DFT-PBEsol gives the (11-20) face of ZrTa2NbN4 (zirconium tantalum niobium nitride) (space group #187) (7.5 Å slab) a surface energy σ of 2.8 J m-2.
DFT (r2SCAN) gives the (100) face of Zr3N2 (zirconium nitride) (space group #71) (9.8 Å slab) a surface energy σ of 2.6 J m-2.
hybrid DFT (HSE06) gives the (100) face of Rh-Pt compound Rh2Pt (space group #62) (5.4 Å slab) (remark: doubtful: it includes the strain energy of another functional's geometry) a surface energy σ of 2.6 J m-2.
DFT-PBEsol gives the (0001) face of magnesium orthovanadate (space group #166) (13.7 Å slab) a surface energy σ of 1.6 J m-2.
PET-MAD-S 1.6 (machine-learned potential) predicts that the (100) face of UBN (space group #63) (5.3 Å slab) has a surface energy σ of 2.5 J m-2.
DFT-PBEsol predicts that the (010) face of Fr-Pb-Bi compound FrPbBi (space group #44) (14.3 Å slab) has a surface energy σ of 0.2 J m-2.
PET-OMAD-S+D3(BJ) (machine-learned potential) predicts that the (100) face of Cd2STe (space group #31) (8.7 Å slab) has a surface energy σ of 0.5 J m-2.
HSEsol predicts that the (010) face of Zr2Ti3Ge4 (zirconium titanium germanide) (space group #14) (6.9 Å slab) (remark: doubtful: it includes the strain energy of another functional's geometry) has a surface energy σ of 2.4 J m-2.
BEEF-vdW gives the (010) face of Tl3SeF (space group #11) (8.5 Å slab) (remark: doubtful: it includes the strain energy of another functional's geometry) a surface energy σ of 0.1 J m-2.
hybrid DFT (HSE06) gives the (001) face of BaTiS4 (barium titanium sulfide) (space group #15) (13.9 Å slab) a surface energy σ of 0.3 J m-2.
DFT (r2SCAN) predicts that the (11-20) face of Ge3Si6C (space group #160) (3.7 Å slab) has a surface energy σ of 0.8 J m-2.
DFT (r2SCAN) gives the (10-10) face of Mn-Cu-In compound MnCu4In (space group #186) (8.4 Å slab) a surface energy σ of 1.4 J m-2.
DFT (r2SCAN) predicts that the (010) face of MgLa2PtO6 (magnesium lanthanum platinum oxide) (space group #14) (11.3 Å slab) has a surface energy σ of 1.6 J m-2.
HISS predicts that the (010) face of dicopper tin trisulfide (space group #43) (11.4 Å slab) (remark: doubtful: it includes the strain energy of another functional's geometry) has a surface energy σ of 0.5 J m-2.
MACE-MPA-0 (machine-learned potential) gives the (100) face of PrCoGe3 (praseodymium cobalt germanide) (space group #107) (6.4 Å slab) a surface energy σ of 1.1 J m-2.
HISS predicts that the (100) face of Sc4CNO2 (space group #139) (4.5 Å slab) (remark: doubtful: it includes the strain energy of another functional's geometry) has a surface energy σ of 1.3 J m-2.
SevenNet-0 (machine-learned potential) predicts that the (10-10) surface of RhNiP (space group P-62m) (20.4 Å film) has a surface energy σ of 1.0 J m-2.
r2SCAN+rVV10 gives the (101) face of scheelite-type yttrium orthovanadate (13.7 Å slab) a surface energy σ of 1.3 J m-2.
SevenNet-l3i5 (machine-learned potential) gives the (010) surface of RhNi3Si2 (space group Pmc21) (20.7 Å film) a surface energy σ of 1.8 J m-2.
DFT-PBEsol gives the (110) face of Sc-Ag-Zn compound ScAg2Zn (space group #99) (9.4 Å slab) a surface energy σ of 1.1 J m-2.
hybrid DFT (HSE06) predicts that the (001) face of Ca-Rh-Sn compound CaRhSn2 (space group #63) (7.5 Å slab) (remark: doubtful: it includes the strain energy of another functional's geometry) has a surface energy σ of 1.0 J m-2.
vdW-DF-C09 predicts that the (001) face of Ti4VN4 (titanium vanadium nitride) (space group #87) (8.4 Å slab) (remark: doubtful: it includes the strain energy of another functional's geometry) has a surface energy σ of 2.1 J m-2.
DFT-PBEsol predicts that the (100) surface of Sr2Sb (space group I4/mmm) (7.4 Å film) has a surface energy σ of 0.6 J m-2.
optB88-vdW gives the (110) surface of Pd2Au2Cu (space group C2/m) (14.1 Å film) (remark: doubtful: it includes the strain energy of another functional's geometry) a surface energy σ of 1.6 J m-2.